First-principles data

We ran PBEsol on an interstitial Ni atom in bixbyite indium(III) oxide (Ia-3, cubic) (charge state +2, 2 unpaired electrons) and found that its interatomic separation r(Ni-O) for the 3 O atoms closest to Ni is 2.08 Å, its force constant k of the Ni–O stretch (3 nearest O atoms) is 2.6 eV/Å², its distance from Ni to each of its 4th through 6th closest O neighbors is 2.30 Å, its bond-stretching force constant k between Ni and its 4th through 6th closest O atoms is -0.6 eV/Å², its nearest-neighbor Ni–In distance is 2.56 Å and its k_stretch(Ni–In) for the nearest In is 5.7 eV/Å².